First-principles data

Ge1 Hf1 O4 (Cmmm) | SevenNet-0 (machine-learned potential) | softest optical mode frequency at q = 0 (negative if unstable) 133.3 cm^-1
Ir4 Li2 Sc1 Ta1 (R-3m) | MACE-MPA-0 (machine-learned potential) | softest optical mode frequency at q = 0 (negative if unstable) 73.66 cm^-1
half-Heusler ZrPdSn, -1.5% biaxial strain in the (111) plane | GGA-PBE | softest optical mode frequency at q = 0 (negative if unstable) 170.7 cm^-1
N3 Ti2 Zr1 (P2/m) | PET-MAD-S 1.6 (machine-learned potential) | softest optical mode frequency at q = 0 (negative if unstable) 152.4 cm^-1
Ba3 O9 Sn1 Zr2 (P4/mmm) | rigid-ion Morse (force field) | softest optical mode frequency at q = 0 (negative if unstable) 79.85 cm^-1
Co5 Mn3 (Im-3m) | MEAM (force field) | softest optical mode frequency at q = 0 (negative if unstable) -57.58 cm^-1
CrOCl, sheet | MACE-MPA-0 (machine-learned potential) | softest optical mode frequency at q = 0 (negative if unstable) 86.11 cm^-1
Al1 Na1 Si1 (P4/nmm), +1.5% biaxial strain in the (001) plane | DFT-LDA | softest optical mode frequency at q = 0 (negative if unstable) 116.1 cm^-1
B2 NiAl (Pm-3m), +2% uniaxial strain along [111] | r2SCAN meta-GGA | softest optical mode frequency at q = 0 (negative if unstable) 283.4 cm^-1
marcasite-type RuTe2 (Pnnm) | GGA-PBEsol | softest optical mode frequency at q = 0 (negative if unstable) 101.5 cm^-1
tetragonal LaC2 (I4/mmm) | PBE+D3(BJ) | softest optical mode frequency at q = 0 (negative if unstable) 289.6 cm^-1
Ge1 Si1 (Amm2), +2.4% biaxial strain in the (100) plane | r2SCAN meta-GGA | softest optical mode frequency at q = 0 (negative if unstable) 85.38 cm^-1
δ-WC, -0.5% biaxial strain in the (0001) plane | GGA-PBE | softest optical mode frequency at q = 0 (negative if unstable) 570.6 cm^-1
Cl1 Sc3 Si2 (P-3m1) | GGA-PBEsol | softest optical mode frequency at q = 0 (negative if unstable) 108.8 cm^-1
Eu6 In1 Zn1 (P-6m2) | PET-OMat-S (machine-learned potential) | softest optical mode frequency at q = 0 (negative if unstable) -33.89 cm^-1
orthorhombic CrB, -2% uniaxial strain along [010] | PET-OMat-S (machine-learned potential) | softest optical mode frequency at q = 0 (negative if unstable) 280.5 cm^-1